Simulation summary

Calculations on the recoil ejection of N from the surface of bare TiN(100) modified by 3:1 Cl-for-N replacement (2.8/nm²) (kick along the outward normal to the N atom, which has 4 N-Ti bonds to the surface and lies 2.65 Å below the highest atom, 0.71 nm² cell at 0 K, one trajectory after a recoil of 11.79 eV) with r2SCAN molecular dynamics yield a magnetic moment within the N's atomic spheres (at 4.3 fs) of 0.00 μB, a magnetic moment within the N's atomic spheres (at 9.02 fs) of 0.00 μB, a magnetic moment within the N's atomic spheres (at 13.7 fs) of 0.58 μB, a magnetic moment within the N's atomic spheres (at 20.72 fs) of 0.74 μB, a magnetic moment within the N's atomic spheres (at 29.36 fs) of 0.00 μB and a magnetic moment within the N's atomic spheres (at 44.13 fs) of 0.47 μB.
With r2SCAN molecular dynamics, we obtain for the recoil ejection of N from the surface of (110) surface of copper, initially bare, with 2.8 nitrogen atoms added per square nanometer (kick along the outward normal to the N atom, which has 4 N-Cu bonds to the surface and lies 0.02 Å below the highest atom, 0.72 nm² cell at 0 K, one trajectory after a recoil of 5.247 eV) a magnetic moment within the N's atomic spheres (at 6.47 fs) of 0.00 μB, a magnetic moment within the N's atomic spheres (at 13.75 fs) of 0.65 μB, a magnetic moment within the N's atomic spheres (at 21.32 fs) of 0.96 μB, a magnetic moment within the N's atomic spheres (at 34.54 fs) of 1.62 μB, a magnetic moment within the N's atomic spheres (at 51.32 fs) of 1.77 μB and a magnetic moment within the N's atomic spheres (at 76.58 fs) of 1.86 μB.